DFT results

compound  case  functional  remark  lowest formation energy of an interfacial Ru vacancy (against bulk Ru) [eV]  lowest formation energy of an interfacial Ru interstitial (against bulk Ru) [eV]
coincidence interface of Ru(0001) with Ti-terminated TiN(111)  16:13 lattice match, 13.9° rotation, strains of 0.3% and 0.3% in TiN  r²SCAN  an idealized interface  1.70  4.43